Simulation summary

compound & symmetry & system & method & result \\
\hline
MoSe & Pmm2 & no spin & r2SCAN+rVV10 & theoretical density 7.31 g/cc; E$_{coh}$ 4.80 eV/atom; total density of states (TDOS) at E$_F$ 0.208 per eV per atom \\
Ba2V5Sb5 & I4/m & - & r²SCAN & theoretical density 5.38 g/cc; formation energy with respect to competing phases 155 meV/atom; E$_{coh}$ 3.79 eV/atom; total density of states (TDOS) at E$_F$ 0.45 per eV per atom \\